At the DFT-HSE06 level, Cl on O's site next to interstitial O in alpha-Al2O3 in R-3c (charge 0, spin 1/2, about C1 symmetry, nucleus: Al with 7 O at 1.87 to 2.18 Å, 1.95 Å from the atom with the most spin) (remark: this charge is never the stable one; the isotropic part lacks core polarization) shows a smallest-magnitude principal value of the ²⁷Al hyperfine tensor of -29.4 MHz, an aluminum-27 A-tensor principal value ranked second by magnitude of -30.0 MHz and an aluminum-27 A-tensor principal value with the largest magnitude of -32.2 MHz.
According to DFT-r2SCAN, Sn substituting for Ir at the Σ3 (112)[1-10] symmetric tilt grain boundary in IrAl with the CsCl structure (one solute atom per 0.88 nm²) (remark: not checked against measurements) has a segregation energy at the most stable site, relative to a substitutional site in bulk IrAl (negative = favorable segregation) of -1.61 eV.
According to LAK on r²SCAN geometries, an O atom (bonded to 3 In and 1 Ga; 3.95 Å from the defect) at interstitial H (charge -1; as a hydroxyl; nearest metals Zn at 2.6 Å, Ga at 2.7 Å, In at 2.7 Å, In at 2.7 Å and Zn at 3.1 Å) in In-Ga-Zn oxide (amorphous, 2:1:1 metal atomic ratio) (remark: such values missed their lab check; a learned potential made the glass; it may ionize in a larger cell; metals trap two of the electrons, and in HSE06 such forms are almost never as stable as charge +1) has a ¹⁷O quadrupole coupling C_Q (eQV_zz/h) of -2.41 MHz.
According to r²SCAN+rVV10, initially bare cubic TaN(100), after replacing 7.8 N per nm² by 2 O each (0.77 nm² cell) (remark: a rebuilt layer, which a real surface needn't reach; r2SCAN+rVV10's magnetism here may be an artefact; the slab may be too thin; the starting surface has a lower form) has a Bader charge before modification (mean), lifted surface Ta bonded to 3 added O of 1.90 e, a mean q_Bader(Ta) after modification, lifted surface Ta bonded to 3 added O atoms of 2.75 e, an average length of the intact Ta–N back bonds before surface modification (lifted surface Ta bonded to 3 added O) of 2.214 Å and a mean bond length after surface treatment for the retained back bonds to nitrogen of a lifted surface tantalum atom binding 3 added O of 1.911 Å.
According to ωB97X-D3(BJ), the gas-phase reaction NbCl5 + CH3SH → Nb(CH3S)Cl4 + HCl has a Nb–S internuclear separation for the new bond in the first-listed product of 2.33 Å, a Nb–S Mayer bond order in the first product (new bond) of 1.29, a partial atomic charge (Hirshfeld) on Nb in product 1 of 0.69 e, a newly formed H–Cl bond distance in product 2 of 1.28 Å and a Mayer bond order of the new H-Cl bond in the second product of 0.99.
According to DFT-r2SCAN, the oxygen-beryllium pair (O_i–Be_Si) in 4H-SiC (4H polytype, charge -1, Cs symmetry, atom: the defect's Be, with 1 O and 3 C as neighbours) has an Einstein frequency along the stiffest axis (all other atoms fixed) of 634 cm⁻¹, a second-highest vibrational wavenumber from the single-atom partial Hessian (all other atoms frozen) of 572 cm⁻¹ and a lowest principal Einstein frequency of the atom with the rest of the lattice held fixed of 489 cm⁻¹.
According to LAK on r²SCAN geometries, a Ga atom (bonded to 5 O; 3.82 Å from the defect) at interstitial H (charge +1; as a hydroxyl; nearest metals Ga at 2.3 Å, Ga at 2.5 Å, In at 2.5 Å, Ga at 2.6 Å and Ga at 3.0 Å) in a-InGaO (In:Ga = 1:5) (remark: such values missed their lab check; a learned potential made the glass) has a ⁷¹Ga quadrupole coupling constant (C_Q) of -11.9 MHz.
According to r²SCAN ΔSCF on r²SCAN+rVV10 geometries, a Si atom (in C4H13N2Si; bonded to H and 2 N, and to O of the surface) of the adsorbed product of the step O-H* + SiH(NMe2)3 → O-SiH(NMe2)2* + HNMe2 on hydroxylated monoclinic HfO2(-111), with 2.3 terminal OH, 2.3 bridging OH and 2.3 H2O per nm² (coverage 0.76 per nm²) (remark: its lab check passed, but had no case like this; the product may have lower forms) has a Si 2p3/2 core ionization energy (relative to the vacuum level of the surface with no adsorbate, calibrated using one experimental peak) of 105.97 eV.
At the HSE06 on r²SCAN geometries level, a Ga atom (bonded to 4 O; 3.68 Å from the defect) at an O vacancy with one H 2.4 Å away (charge -1; as H on metal; the missing O was bonded to 2 In, 1 Ga and 1 Zn; the metals nearest to the vacant site are In at 1.7 Å, Ga at 1.9 Å, Zn at 2.3 Å, In at 2.6 Å and Zn at 3.4 Å) in In-Ga-Zn oxide (amorphous, 1:3:6 metal atomic ratio) (remark: such values missed their lab check; a learned potential made the glass; it may ionize in a larger cell; metals trap two of the electrons, and in HSE06 such forms are almost never as stable as charge +1) shows a ⁷¹Ga quadrupole coupling constant (C_Q) of -14.9 MHz.
According to DFT-PBEsol, Co in P63/mmc, No. 194 (in biaxial tension in (0001), equal strains in the plane, free along its normal) has an effective elastic constant of the slowest sound wave at a biaxial strain of 10% of 3.7 GPa.
According to r²SCAN+rVV10, Sb_2 cluster on monolayer MoSe2 (lowest heaped or upright form) has a shortest intracluster Sb–Sb distance of 2.49 Å, a distance to the nearest surface Se atom of 3.63 Å, a Bader net charge on the supported cluster (positive = electron-deficient) of 0.03 e, a sum of the Hirshfeld spin moments of the cluster atoms of 0.0 Bohr magnetons and a cluster adhesion energy referenced to the unrelaxed gas-phase cluster in its supported shape (positive means bound) of 0.29 eV.
At the r²SCAN+rVV10 level, a bilayer of SnSSe (S-Sn-Se from the bottom) on SnSSe (Se-Sn-S from the bottom) sliding from AcB CbA to AcB AcB stacking (sites lettered from the bottom, anions in capitals) (remark: not checked against measurements) shows a lattice const. (fixed to the 1L value) of 3.736 Å, a magnitude of ΔV across a lone SnSSe layer on this lattice of 0.301 V, an interlayer binding energy (in AcB AcB stacking) of 15.78 meV/Å², a sliding barrier (out of AcB AcB stacking) of 24.62 meV per unit cell, a sliding barrier per area (out of AcB AcB stacking) of 2.036 meV/Å² and a sliding barrier (out of AcB CbA stacking) of 11.51 meV per unit cell.
At the DFT-r2SCAN level, Nb in Im-3m (in shear on (110) along [001], other stresses relaxed) (remark: the structure may change to another form before the highest stress; past the first instability in r2SCAN) shows an E_strain at shear strain γ = 35% of 253.0 meV atom⁻¹, an E_strain at shear strain γ = 38.5% of 324.2 meV atom⁻¹, an E_strain at shear strain γ = 40.2% of 359.9 meV atom⁻¹ and an E_strain at shear strain γ = 42% of 394.6 meV atom⁻¹.
According to DFT-HSE06, Bi on Al's site in cubic AlP (with the pure elements as reservoirs) (remark: not checked against measurements) has a formation energy with the Fermi level at midgap of 3.18 eV, a q minimizing the formation energy E_f(q) at EF = Eg/2 above the VBM of 1 e, a defect formation energy at the valence band maximum (q = +2) of 1.30 eV, a defect formation energy at the valence band maximum (q = +1) of 2.04 eV and a defect formation energy at the valence band maximum (q = 0) of 3.37 eV.
At the rev-vdW-DF2 level, AlClI2 adsorbed on Al/Cu-terminated η2-CuAl(001) (axes b < c < a) shows a d(Al_ads–Cu_surf), shortest of 2.35 Å, a d(I_ads–Al_surf), shortest of 2.76 Å, a length of the Al–Cl bond in the adsorbed state of 2.13 Å and a longest intra-adsorbate Al-I bond length of 2.75 Å.
According to DFT-r2SCAN, cerium on the strontium site (Ce_Sr) in cubic perovskite SrTiO3 has a number of unpaired spins in charge state +2 of 0.0, a number of unpaired spins in charge state +1 of 1 and a Ce local moment for q = +1 (PAW sphere) of 0.92 Bohr magnetons.
According to RPBE on rescaled rev-vdW-DF2 geometries, subsurface interstitial N under the ferromagnetic Ni(111) surface (the most weakly bound atom of an adsorbed layer of 4.2 N atoms/nm² (2 per cell), with the others left on the surface, most stable site up to 2.15 Å deep) (remark: the same calculation in rev-vdW-DF2 missed its lab check on pure metals) has an energy difference ΔE with respect to N at the surface adsorption site of 0.68 eV.
According to HISS + one-dimensional multiphonon theory with HSE06 coupling, a vacant silicon site (Va_Si) in ZrSiO4 in I41/amd, No. 141 (net spin 1 μB at charge -1 and 0 μB at charge -2, in a metastable form at charge -1) (remark: one charge is never the lowest (negative U); from an extrapolated curve; other routes probably dominate; depends on where the coupling is taken; such values missed their lab check badly, and real capture can be far faster) has a hole capture cross-section σp at 300 K via direct multiphonon emission, defect charge q = -2 before capture of 1.8e-18 cm².
At the HSE06 on r²SCAN geometries level, an O atom (bonded to 2 Ga and 1 Zn; 2.84 Å from the defect) at interstitial H (charge -1; as a hydroxyl; nearest metals Zn at 2.2 Å, Zn at 2.4 Å, Ga at 2.5 Å, Ga at 3.0 Å and Ga at 3.0 Å) in a-GaZnO (Ga:Zn = 1:1) (remark: such values missed their lab check; a learned potential made the glass; metals trap two of the electrons; includes a lasting rearrangement of the glass) shows a ¹⁷O quadrupole coupling C_Q (eQV_zz/h) of 5.88 MHz.
At the HSE06 ΔSCF on r²SCAN+rVV10 geometries level, an O atom (in CO; bonded to C) of reacted Mo(CO)6 (split into C5MoO5 (on N and Si) and CO (on N and Si)) on bare β-Si3N4 (0001) surface (coverage 0.67 per nm²) (remark: not checked against measurements; the surface is metastable, as it has a lower form; other products may be lower; less sure, as electrons probably drifted into a level that the hole pulls down) shows a shift in O 1s binding energy from O bonded to C in gaseous hexacarbonylmolybdenum of -3.08 eV.
At the HSE06 ΔSCF on r²SCAN geometries level, the vacancy-aluminum pair (Va_Y–Al_Y) in cubic Y2O3 (charge -3, on the Y site with 6 O at 2.28 Å and the Y site with 6 O at 2.25 to 2.33 Å, atom: O with 3 Y at 2.14 to 2.25 Å, 2.6 Å from the defect) (remark: such values missed their lab check) shows an O 1s binding energy shift with respect to the pristine bulk of -1.51 eV.
At the DFT-r2SCAN level, an O atom (bonded to 4 Zn; 3.16 Å from the defect) at an O vacancy (charge 0; the missing O was bonded to 5 Zn; nearest metals Zn at 1.9 Å, Zn at 2.0 Å, Zn at 2.1 Å, Zn at 2.4 Å and Zn at 2.6 Å) in a-GaZnO (Ga:Zn = 1:5) (remark: such values missed their lab check; a learned potential made the glass) shows a ¹⁷O quadrupole coupling C_Q (eQV_zz/h) of -2.92 MHz and an EFG tensor asymmetry of 0.81.
According to r²SCAN+rVV10, the clean TaC(100) surface with an adsorbed Re_2 cluster (unreacted with the surface) (remark: this method missed its lab check) has an energy of the heaped or upright form relative to the flat-lying form of 3.27 eV.
According to r²SCAN on HSE06 geometries, the lithium-fluorine pair (Li_Ga–F_O) in beta-Ga2O3 (charge 0, spin 1/2, on the Ga site with 4 O at a mean 1.84 Å and the O site with 3 Ga at a mean 1.91 Å, about C1 symmetry, nucleus: Ga with 4 O at 1.83 to 1.86 Å, 3.33 Å from the atom with the most spin) (remark: the isotropic part lacks core polarization; in a test radical the isotropic part was over 25% off the all-electron value) has an A_iso(⁶⁹Ga) of -20.5 MHz and a b(⁶⁹Ga) (axial hf term, A∥ = a + 2b) of 0.62 MHz.
According to PBEsol ΔSCF on r²SCAN+rVV10 geometries, a surface Ni atom (bonded to 4 Si, and to N of the adsorbate; 0.4 Å above the adsorbate-free surface's top heavy atom) beside intact adsorbed Ta(NMe2)5 on clean NiSi(010) (Pnma setting, b the shortest axis) (coverage 0.44 per nm²) (remark: its lab check passed, but had no case like this; the thin slab distorts; the surface is metastable, as it has a lower form; its calibration, in a metal, may not carry over; at best metastable, as a reacted form is lower) has a Ni 2p3/2 core-level binding energy relative to EF (calibrated against one experimental peak) of 852.90 eV.
At the rev-vdW-DF2 level, MoCp(CO)2(NO) adsorbed on Mo(321) precovered with 10.8 H per nm² (1.67 nm² cell) (remark: an adsorbed state may be short-lived) shows a shortest adsorbate-surface Mo-Mo bond length of 2.93 Å, a d(C_ads–Mo_surf), shortest of 2.12 Å, a d(O_ads–Mo_surf), shortest of 2.12 Å, a d(N_ads–Mo_surf), shortest of 2.04 Å, a longest intra-adsorbate Mo-C bond length of 2.35 Å and a maximum C-C bond length within the adsorbate of 1.43 Å.
At the HSE06-D3(BJ)//r²SCAN+rVV10 with a CCSD(T) cluster correction level, the etch step (*Si)(*SiH)2SiH + F2(g) → (*Si)(*SiH)2SiF + HF(g) (F2 replacing H) on slab of Si(110) whose top-layer atoms are each capped with one H (1.25 nm² cell) (remark: not checked against measurements) shows a relative energy of the separated products (separated reactants = 0) of -6.74 eV.
According to DFT-r2SCAN, an O atom (bonded to 2 In, 1 Ga and 1 Zn; 3.54 Å from the defect) at an O vacancy (charge 0; the missing O was bonded to 2 In, 1 Ga and 1 Zn; nearest metals In at 1.7 Å, Ga at 1.8 Å, Zn at 2.2 Å, In at 2.4 Å and In at 3.4 Å) in amorphous In-Ga-Zn oxide (In:Ga:Zn = 3:2:1) (remark: not checked against measurements; a learned potential made the glass; with the core hole its sign may differ) has an initial-state oxygen 1s core-electron binding energy minus its mean value in the film without defects of -0.03 eV and an initial-state O 1s core-level shift (CLS) from the same atom's binding energy in the pristine structure of 0.05 eV.
According to optB88-vdW//rev-vdW-DF2, the reaction CHCC* → CCC* + H* on Al/Ru-terminated RuAl(110) (remark: not checked against measurements) has an energy change of the surface reaction, each species adsorbed on its own of 0.23 eV.
At the rev-vdW-DF2 level, the surface reaction N2H4(ads) → 2 NH2(ads) on Ir(211) with 1.6 preadsorbed acetylacetonate ligands per nm² (1.82 nm² cell, acac: acetylacetonate) (remark: the layer has a lower arrangement that the search missed; the layer rearranges into a higher form than its reference, and a lower one may exist; the search may have missed a lower arrangement of the layer) shows a d(N–N) at the saddle point for the bond being cleaved of 1.88 Å, a modulus of the imaginary harmonic frequency of the transition structure on a rigid slab of 372 cm⁻¹, a net charge on the adsorbate at the saddle point (Bader partitioning) of 0.07 e and a ΔZPE‡ (forward) of -0.11 eV.
According to transition-state theory on r²SCAN+rVV10, an adsorbed Mn monomer on compressively strained Cu(110) (3%, biaxial) (remark: not checked against measurements; the prefactor is assumed, and may be tenfold off) has an exchange rate per path with a surface atom at 25 °C of 4.2e+09 s⁻¹, an exchange rate per path with a surface atom at 100 °C of 1.5e+10 s⁻¹ and an exchange rate per path with a surface atom at 250 °C of 6e+10 s⁻¹.
According to DFT-r2SCAN, an O atom (bonded to 2 In and 2 Zn; 2.72 Å from the defect) at interstitial H (charge -1; as H on metal; nearest metals Zn at 1.9 Å, In at 2.0 Å, Zn at 2.1 Å, Zn at 2.8 Å and In at 3.3 Å) in a-InZnO (In:Zn = 2:1) (remark: not checked against measurements; a learned potential made the glass; usually not the lowest form at this charge; without the cell's charged background, about 0.2 eV higher per unit of positive charge; with the core hole its sign may differ) has an initial-state oxygen 1s core-electron binding energy minus its mean value in the film without defects of -0.24 eV and an initial-state O 1s core-level shift (CLS) from the same atom's binding energy in the pristine structure of -0.18 eV.